Computed values

GeSi<sub>2</sub> (C2/m, monoclinic), +1.5% [100] uniaxial strain / HSE06@PBE / calculated E<sub>gap</sub> 0.89 eV
gallium(III) antimonide (GaSb), (111) plane strained biaxially by -4.5%, remaining dimensions unchanged / GGA-PBE (remark: doubtful: the gap is so narrow that the bands may be crossed or inverted) / calculated E<sub>gap</sub> 0.14 eV; vs observed: unstrained GaSb (zincblende, F-43m): band gap 0.75 eV (300 K, direct)
sodium lanthanum titanate (NaLaTi<sub>2</sub>O<sub>6</sub>) (Fm-3m, cubic) / GGA-PBEsol / calculated E<sub>gap</sub> 1.80 eV
Ag3PO3 (R3c) / HSE06@PBE / calculated E<sub>gap</sub> 2.28 eV
SnGeO<sub>4</sub> (F-43m, cubic), lattice fixed to that of TiGeO<sub>4</sub> / GGA-PBE / calculated E<sub>gap</sub> 2.81 eV
zinc-blende GaP (F-43m) / r²SCAN / calculated E<sub>gap</sub> 1.91 eV; vs observed: band gap 2.24 eV (300 K)
zinc monoxide (ZnO) (P4<sub>2</sub>/mnm, tetragonal) / HSE06@PBE / calculated E<sub>gap</sub> 2.49 eV; vs observed: ZnO (wurtzite, P63mc): band gap 3.44 eV (low temperature)
WTeMo2O12 (P4), -2.25% biaxial strain in the (100) plane / B3LYP / calculated E<sub>gap</sub> 2.28 eV
indium sesquioxide (In<sub>2</sub>O<sub>3</sub>) (P3<sub>1</sub>21, trigonal) / PBE0@PBE / calculated E<sub>gap</sub> 2.10 eV; vs observed: In2O3 (Ia-3): band gap 2.62 eV (single crystal, indirect forbidden, optical absorption)
Ti2CN (Pmm2) / GGA-PBE / calculated E<sub>gap</sub> 0.00 eV
W<sub>4</sub>S<sub>7</sub>Te (P3m1, trigonal) / HSE06@PBE (remark: doubtful: the step to a band edge, which was taken from another method's bands, may not hold here) / calculated E<sub>gap</sub> 0.90 eV
ZrSiO4 (P-421m) / r²SCAN / calculated E<sub>gap</sub> 3.23 eV; vs observed: ZrSiO4 (body-centred tetragonal, I41/amd): band gap 6.5 eV (approximate experimental value)
Pt2GeSi (Pmma), -1% biaxial strain in the (001) plane / GGA-PBE / calculated E<sub>gap</sub> 0.00 eV
Ga<sub>3</sub>PAs<sub>2</sub> (P6<sub>3</sub>mc, hexagonal), (10-10) plane strained biaxially by +1.6%, remaining dimensions unchanged / LAK / calculated E<sub>gap</sub> 1.45 eV
B<sub>6</sub>P<sub>5</sub>As (Cm, monoclinic) / optB88-vdW / calculated E<sub>gap</sub> 1.36 eV
LiMnO2 (P2/c) / GGA-PBE (remark: doubtful: the k-points may have missed a band edge, or a crossing of bands) / calculated E<sub>gap</sub> 1.28 eV